Ag2AlGaO4 in P2/m; PBE (remark: doubtful: it includes the strain energy of another functional's geometry); excess enthalpy over a mechanical mixture of R-3m AgGaO2 and R-3m AgAlO2 7.534 meV atom⁻¹